Computed values

| Crystal | Space group | System | Functional | Remark | Result |
|---|---|---|---|---|---|
| outward O diffusion at Ru(101̄1) | - | the most weakly bound atom of an adsorbed layer of 4.5 O atoms/nm² (3 per cell), with the others left on the surface, from its most stable site up to 2.15 Å deep to that on the surface | rev-vdW-DF2 | not checked against measurements | overall activation barrier E_a (not ZPE-corrected) 0.36 eV; barrier zero-point correction ΔZPE -0.03 eV; attempt frequency at 300 °C 8.7e+12 s⁻¹ |
| HfSSe (Se-Hf-S from the bottom) on HfS₂ bilayer sliding from AbC AcB to AbC BaC stacking | - | sites lettered from the bottom, anions in capitals, strained to a common lattice | DFT-LDA | not checked against measurements | lattice constant 3.591 Å; change in electrostatic potential difference across the slab (vacuum above minus vacuum below) -179.6 mV; magnitude of ΔP_2D/2 on switching (out-of-plane dipole per unit area) 0.795 pC/m; activation energy for interlayer sliding from AbC AcB stacking 13.83 meV per unit cell; area-normalised sliding barrier from the AbC AcB stacking 1.238 meV Å⁻²; activation energy for interlayer sliding from AbC BaC stacking 9.27 meV per unit cell |
| Ti on Hf's site near the interface of monoclinic HfO2(001) on amorphous SiO2 | - | 0.8 Å into the monoclinic HfO2 from interface 2, at a site bonded to 7 O | TASK | one site in one model; shallow levels aren't counted | thermodynamically stable charge state at E_F = E_VBM of monoclinic HfO₂ 0.00 e; stable charge with the Fermi level at the CBM of monoclinic HfO₂ -1 e |
| tetragonal P42/nmc HfO₂ with Sr substituting 6.25% of the cation sites and charge-compensating vacancies on 3.12% of the O sites | - | clamped to the polar phase's (111) plane at +2% biaxial strain, in its own lowest orientation, one quasi-random Hf30Sr2O62 cell | GGA-PBEsol | the same calculation in r2SCAN+rVV10 missed its lab check; the polar phase is strongly distorted; the tetragonal cell is distorted, and is tetragonal only on average | relative energy (polar Pca2_1 film = 0) -14.5 meV per formula unit |
| gaseous Cu(nacnac)(CNMe) | - | name: (N,N'-dimethyl-2,4-pentanediiminato)(methyl isocyanide)copper | G0W0@ωB97X-D3(BJ)//ωB97X-D3(BJ) | not checked against measurements | electron binding energy of occupied level 1, numbered downward from the highest with degenerate levels taken together 6.3 eV; electron binding energy of occupied level 2, numbered downward from the highest with degenerate levels taken together 6.8 eV; electron binding energy of occupied level 3, numbered downward from the highest with degenerate levels taken together 7.7 eV; electron binding energy of occupied level 4, numbered downward from the highest with degenerate levels taken together 8.1 eV; electron binding energy of occupied level 5, numbered downward from the highest with degenerate levels taken together 8.2 eV; electron binding energy of occupied level 6, numbered downward from the highest with degenerate levels taken together 8.5 eV |
| Si | - | B–Mn complex (B_Si–Mnᵢ), net spin 5 μB at charge +1 and 4 μB at charge 0 | HSE | from an extrapolated curve; such barriers missed their lab check, and real ones can be far lower | classical electron capture barrier at charge +1 from the configuration coordinate diagram 0.37 eV |
| low quartz (SiO₂) | - | As–Hf complex (AsSi–HfSi), charge 0, spin 1/2, about C1 symmetry, nucleus: Hf with 5 O at 1.91 to 2.84 Å, part of the defect, 3.24 Å from the atom with the most spin | PBEsol on HSE06 geometries | this charge is never the stable one | spin density integrated over the atom's Voronoi cell 0.001 electrons |
| V_O complex with 2 N replacing 2 neighboring O, near the a-HfO₂/a-In₂O₃ interface | - | 0.6 Å into the amorphous In2O3 from interface 1 | r²SCAN | one site in one model; shallow levels aren't counted; the defect moves or rebonds away from this site; includes a wider rearrangement of the stack; a more oxidized form may be more stable | stable charge state at the a-In₂O₃ VBM 6 e; thermodynamically stable charge state for E_F at the a-In₂O₃ CBM 3 e |
| Si₀.₅Ge₀.₅(100)-(2×1):Cl (one Cl per dimer atom) | - | etch step (*Ge)2GeCl2 → the surface without it + GeCl2(g) (GeCl2 leaving; once the site has reacted with 1 HCl), at the Ge that starts bonded to Cl at 2.17, Cl at 2.18, Ge at 2.45 and Ge at 2.46 Å, whose 2.45 Å bond breaks, whose 2.46 Å bond breaks, 1.22 nm² cell | r2SCAN+rVV10 | this method missed its lab check on desorption; includes the strain of a crowded layer; one random arrangement of the alloy | net energy change of the reaction ending in isolated products 1.83 eV; energy required to desorb the volatile reaction product 0.51 eV |
| a-InGaZnO (In:Ga:Zn = 5:1:3) | - | Zn atom (bonded to 4 O; 2.50 Å from the defect) at an O vacancy with one H 2.5 Å away (charge -1; as H on metal; the missing O was bonded to 3 In and 1 Zn; the metals nearest to the vacant site are In at 1.6 Å, In at 1.8 Å, Zn at 2.7 Å, In at 2.7 Å and In at 3.3 Å) | HSE06 on r2SCAN geometries | such values missed their lab check; a learned potential made the glass; metals trap two of the electrons, and in HSE06 such forms are almost never as stable as charge +1 | electric quadrupole interaction constant C_Q(⁶⁷Zn) -37.7 MHz |
| beta-Si₃N₄ | P6₃/m | B–Ge complex (BSi–GeSi), charge 0, spin 1/2, about Cs symmetry, nucleus: Si with 4 N at 1.70 to 1.81 Å, 1.81 Å from the atom with the most spin | r2SCAN on HSE06 geometries | - | spin density integrated over the atom's Voronoi cell -0.001 electrons |
| wurtzite GaN | P63mc | Be on Ga's site next to Mg on Ga's site, charge -1, spin 1/2, about C1 symmetry, nucleus: Ga with 4 N at 1.94 to 1.96 Å, 3.44 Å from the atom with the most spin | HSE | - | spin density integrated over the atom's Voronoi cell -0.002 electrons; N_s↑ − N_s↓ in the atom's PAW sphere -0.001 electrons; p-orbital spin population in the atom's PAW sphere -0.002 electrons; d-orbital spin population in the atom's PAW sphere 0.001 electrons |
| a-InGaZnO (In:Ga:Zn = 1:4:1) | - | Ga atom (neighbours O at 1.81, 1.85, 1.90 and 2.02 Å; nearest metal Ga at 3.15 Å; 1.64 Å from the defect) at an O vacancy (charge +2; the missing O was bonded to 3 Ga; nearest metals Ga at 1.6 Å, Ga at 2.3 Å, Ga at 3.0 Å, Ga at 3.2 Å and Ga at 3.3 Å) | LAK ΔSCF on r2SCAN geometries | not checked against measurements; a learned potential made the glass; includes a lasting rearrangement of the glass; without the cell's charged background, about 0.2 eV higher per unit of positive charge | ΔBE(Ga 2p) relative to the Ga mean in the defect-free film 0.38 eV |
| hydroxylated monoclinic HfO2(001), with 7.6 bridging OH per nm² | - | surface Hf atom (bonded to 6 O, and to O of the adsorbate; 1.0 Å below the adsorbate-free surface's top heavy atom) beside the adsorbed product of the step O-Hf(NMe2)3* + H2O → O-Hf(NMe2)2(OH)* + HNMe2 (earlier: Hf(NMe2)4 binds at O-H and loses NMe2 as HNMe2), coverage 0.95 per nm² | PBEsol ΔSCF on r2SCAN+rVV10 geometries | its lab check passed, but had no case like this; its calibration, in a metal, may not carry over; the product may have lower forms; less sure for a transition metal in a compound | BE(Hf 4f7/2) relative to E_vac of the surface prior to adsorption (single-line experimental calibration) 20.93 eV |
| amorphous InGaZnO₄ surface at a coverage of 6.9 OH per nm² | - | C atom (in C7H11NZr; bonded to H, 2 C and Zr; one of 5 alike) of the adsorbed product of the step O-H* + O-Zr(C5H5)(NMe2)2* → (O)2Zr(C5H5)(NMe2)* + HNMe2 (earlier: ZrCp(NMe2)3 binds at O-H and loses NMe2 as HNMe2), coverage 0.86 per nm² | HSE06 ΔSCF on r2SCAN+rVV10 geometries | not checked against measurements; one small patch, and a learned potential made the glass; the surface is metastable, as it has a lower form; the product may have lower forms | carbon 1s core-level binding-energy shift relative to carbon bonded to H, 2 carbon and Zr in gaseous cyclopentadienyltris(dimethylamino)zirconium 0.17 eV |
| splitting of SiF₃CH₃* into CH₃* + SiF₃* on the mixed silicon/titanium-terminated Ti₅Si₃(0001) surface | - | - | rev-vdW-DF2 | this method missed its lab check; the program warned about an electronic state | forward barrier E_a,fwd, referenced to the adsorbed reactant 0.96 eV; E_a,app (from the gas-phase reactant) -0.43 eV |
| InP | F-43m | ordered alloy with Sn on 1 of 8 In sites, neutral In7SnP8 cell of symmetry F-43m, in shear on (111) along [11-2], other stresses relaxed | r²SCAN | - | shear force per unit deformed area at 21% shear strain 2.50 GPa; shear force per unit deformed area at 24.5% shear strain 2.82 GPa; shear force per unit deformed area at 28% shear strain 3.08 GPa; shear force per unit deformed area at 31.5% shear strain 3.28 GPa; shear force per unit deformed area at 35% shear strain 3.41 GPa; shear force per unit deformed area at 38.5% shear strain 3.50 GPa |
| shorted MIM structure with iridium-terminated IrAl(001) plates and a (001)-oriented P4mm PbZr₀.₅Ti₀.₅O₃ insulator | - | 17 cation planes thick, ending in (Zr,Ti)O2, ordered alloy, CsCl-type IrAl strained to fit the film, abrupt single-domain model | PBEsol on r2SCAN+rVV10 geometries | not checked against measurements; the electrode is strained by up to 5.7%; sensitive to the k-mesh; carriers spilled into the film in r2SCAN+rVV10, so barriers and fields reflect a pinned band edge, not the interface | out-of-plane internal field E_int in the film (positive if parallel to the polarization) -3.5 MV/cm |
| bare Ni(111) | - | ordered monolayer of the carboxylic acid C11H5F17O2 (R-COOH → RCOO* + ½ H2, R = 1H,1H,2H,2H-perfluorodecyl), 2.4 molecules per nm², 1 per cell | r2SCAN+rVV10 on rev-vdW-DF2 geometries | not checked against measurements; uncertain by about 0.2 μB | adsorption-induced change in the spin magnetic moment of the ferromagnetic slab -0.3 μB per molecule |
| MeCp-precovered Ir(111) (1.9 ligands/nm²) with adsorbed (CH₃)₂NNH₂ | - | 1.61 nm² cell | rev-vdW-DF2 | this method missed its lab check on clean surfaces; the clean surface's cell may differ in width | change in adsorption energy relative to the clean surface (positive = weaker binding) 0.51 eV |
| clean copper (110) surface | - | ordered monolayer of the amine C18H39N (R-NH2 → RNH2*, R = octadecyl), 3.72 molecules per nm², 1 per cell | rev-vdW-DF2 | this kind of calculation missed its lab check; such changes were mostly too negative; a thicker slab binds a little more weakly | ΔΦ -2.23 eV |
| Rh(100) surface under thermal ALD of Rh with [RhCl(CO)₂]2 and B₂H₆ supplied in turn | - | doses: 10 Pa for 2 s then 100 Pa for 10 s, with 5 s purges | a mean-field microkinetic model on RPBE//rev-vdW-DF2 (worse than guessing on published processes) | this model missed its lab check; the model has no sink for the precursor's carbon, so any that stays limits growth; saturation is unsure, as dense layers rebuild the surface; unlimited, CVD-like growth from an endless supply of gas | net Rh growth per cycle at 200 °C 68 atoms/nm²; net Rh growth per cycle at 300 °C 390 atoms/nm²; net Rh growth per cycle at 400 °C 6400 atoms/nm² |
| amorphous gallium-zinc oxide (1:1 Ga:Zn) | - | O atom (bonded to 2 Ga and 1 Zn; to 3 Ga without the defect; 3.99 Å from the defect) at interstitial H (charge -1; as a hydroxyl; nearest metals Zn at 2.2 Å, Zn at 2.3 Å, Zn at 2.4 Å, Zn at 2.5 Å and Zn at 2.8 Å) | r²SCAN | such values missed their lab check; a learned potential made the glass; metals trap two of the electrons; includes a lasting rearrangement of the glass | ¹⁷O NMR quadrupolar coupling parameter C_Q -4.36 MHz; η (EFG) 0.36 |
| amorphous indium-zinc oxide (1:2 In:Zn) | - | O atom (bonded to 2 In and 2 Zn; 3.29 Å from the defect) at interstitial H (charge -1; as H on metal; nearest metals Zn at 1.6 Å, Zn at 1.7 Å, Zn at 3.2 Å, Zn at 3.2 Å and Zn at 3.2 Å) | HSE06 on r2SCAN geometries | such values missed their lab check; a learned potential made the glass; usually not the lowest form at this charge | ¹⁷O NMR quadrupolar coupling parameter C_Q 4.78 MHz |
| the reaction Al(CH3)2* → Al(CH3)* + CH3* on Al/Ru-terminated RuAl(110) | - | - | harmonic transition-state theory on rev-vdW-DF2 | this method missed its lab check on barriers; no saddle, as the path falls straight to the products | decadic logarithm of the forward rate coefficient in s⁻¹ at 200 °C 12.2; decadic logarithm of the forward rate coefficient in s⁻¹ at 300 °C 12.2; decadic logarithm of the forward rate coefficient in s⁻¹ at 400 °C 12.2; lg(k_rev/s⁻¹) at 300 °C, site-normalised, unit coverages 10.2 |
| H interstitial near the amorphous ZrO₂/amorphous Al₂O₃ interface | - | 4.7 Å into the amorphous Al2O3 from interface 2, bonded to 1 O at charge +1, bonded to 2 Al at charge -1, Fermi level at the VBM of amorphous ZrO2, against H2 molecules | r²SCAN | one site in one model; not checked against measurements | E_f (q = 0) 2.33 eV; E_f (q = -1) 3.95 eV |
| bare zinc-blende ZnS(110) | - | etch step CF3I(g) → CF3 (on 1 S) + I (on 1 Zn) (CF3I breaking its C-I bond), 1.22 nm² cell | HSE06-D3(BJ)//r2SCAN+rVV10 | not checked against measurements | initial-state adsorption energy E_ads (negative values indicate binding) -0.67 eV; product energy with respect to the separated reactants -1.07 eV |
| gallium phosphide (GaP) | F4̄3m | O substituting for P at the (110) antiphase boundary, after sliding sideways from the ideal structure, charge +1 | r²SCAN | the charge may not stay on the guest | Bader charge of O at the site nearest the fault plane -1.29 e; distance between oxygen and its closest atom, for O on the site nearest the fault plane 1.924 Å; oxygen Bader net charge away from the fault (bulk-like site) -1.29 e; O nearest-neighbour distance far from the fault plane 2.013 Å |
| a single Bi adatom on monolayer MoSe2 | - | - | HSE06//r2SCAN+rVV10 | the same calculation in r2SCAN+rVV10 missed its lab check on barriers | lowest-barrier direction's hop activation energy 0.007 eV |
| AlN(0001) with 75% of the top-layer Al atoms terminated by OH and 25% by H₂O | - | etch step *Al + *OH + HCl(g) → *Al-Cl + H2O(g) (HCl turning OH into H2O), 1.00 nm² cell | HSE06-D3(BJ)//r2SCAN+rVV10 | one edge is a state of the slab's back; the polar slab has an unscreened field; the surface is metastable, as it has a lower form | calculated HOMO–LUMO gap of the thin slab before the step, including surface states 4.01 eV; pre-reaction highest occupied energy level of the slab with respect to vacuum -7.56 eV; lowest unoccupied orbital energy of the initial slab on the absolute vacuum scale -3.55 eV |
| magnesium oxide (MgO) | - | substitutional Rh impurity at the Mg site (RhMg), charge -1, spin 1, about Oh symmetry, nucleus: O with 5 Mg at 1.97 to 2.09 Å and 1 Rh at 2.28 Å, 2.28 Å from the atom with the most spin, mean of 6 alike | DD-PBE0 on HSE06 geometries | - | ¹⁷O A_iso -29.6 MHz; ¹⁷O dipolar hyperfine coupling T (A∥ = a_iso + 2T) -5.13 MHz; ¹⁷O quadrupole coupling constant -0.84 MHz; spin density integrated over the atom's Voronoi cell 0.055 electrons |
| GeH4 adsorbed on bare Ti(0001) | - | coverage 0.84 per nm², reacted: split into GeH (on Ti) and 3 × H (on Ti), 3 Ge-H bonds opened | vdW-DF2 | - | length of the shortest adsorbate-to-surface Ge-Ti bond 2.62 Å |